First-principles data

| formula | symmetry | case | theory | remark | result |
|---|---|---|---|---|---|
| ZnSe | - | Be_Zn defect, uncharged defects, concentration 1×10^20 cm^-3 | HSE06 (partly with r2SCAN force constants) + T-matrix and Boltzmann transport | the same calculation in r2SCAN missed its lab check; a lower structure may have been missed; this charge state may not be the stable one | LTC at 300 K with a 20 nm boundary MFP 3.71 W/m·K; LTC at 300 K with a 100 nm boundary MFP 7.10 W/m·K; LTC at 300 K with a 1000 nm boundary MFP 11.7 W/m·K |
| beta-Ga2O3 | C2/m | Na on Ga's site, octahedral Ga site, charge -2, no free-carrier scattering, averaged over directions | PBEsol (partly with r2SCAN force constants) + T-matrix and Boltzmann transport | the same calculation in r2SCAN missed its lab check on dopants that give free carriers; the defect's scattering is probably a little low | κL at 300 K with 1 × 10¹⁷ defects/cm³ 17.0 W/m·K; lattice thermal conductivity at 300 K for a defect concentration of 1 × 10¹⁸ cm⁻³ 16.9 W/m·K; κph (T = 300 K, n_def = 1 × 10¹⁹ cm⁻³) 16.7 W/m·K; lattice thermal conductivity at 300 K for a defect concentration of 1 × 10²⁰ cm⁻³ 15.0 W/m·K; lattice thermal conductivity at 300 K for a defect concentration of 1 × 10²¹ cm⁻³ 9.22 W/m·K |